Calculated properties

When rhombohedral ZnAlAsSe [R3m, rhombohedral] is calculated with DD-r2SCANH with spin-orbit coupling, the theoretical band gap is 2.65 eV.
We ran G0W0 with the Bethe-Salpeter equation (from r2SCAN) on orthorhombic Ce2Nd2O7 [Cmcm, orthorhombic] (remark: 4f levels left out) and found that its theoretical G0W0+BSE optical gap is 3.01 eV, its lowest direct exciton energy (G0W0+BSE) is 3.06 eV and its theoretical exciton binding energy included in the optical gap is 0.78 eV.
When cubic TmRh3B(211) surface [Pm-3m, cubic] is calculated with DFT (r2SCAN), the γ_surf is 2.47 J/m².
We ran r2SCAN+rVV10 on triclinic Na6ZnZr3Si2O8(PO4)4 [P1, triclinic] and found that its shear elastic modulus is 46 GPa and its tensile modulus is 116 GPa.